equilibrium between [Mn(H2O)6]³⁺ + C6H5O7³⁻ and [Mn(C6H5O7)(H2O)3] + 3 H2O in water, ligand, in any protonation state: citrate
functional: ωB97M-V/SMD//B3LYP-D4 with no outer waters
remark: this method missed its lab check; the method's mean absolute error on like measurements is 9.3 log units
log K for binding at 25 °C: 44.3
standard Gibbs energy of reaction (ΔrG°) at 25 °C: -252.7 kJ mol⁻¹